{"formula": "Heusler ScPd2Sn", "sg": "Fm-3m", "xc": "PBEsol with the coupling to phonons", "γ [mJ/(mol K²)]": 7.27}
{"formula": "BaAg2", "sg": "P6/mmm", "xc": "PBEsol with the coupling to phonons", "γ [mJ/(mol K²)]": 3.00}
{"formula": "RaPdHgIn2", "sg": "I4mm", "xc": "PBEsol with the coupling to phonons", "γ [mJ/(mol K²)]": 13.47}
{"formula": "vulcanite CuTe", "sg": "Pmmn", "xc": "PBEsol with the coupling to phonons", "γ [mJ/(mol K²)]": 2.57}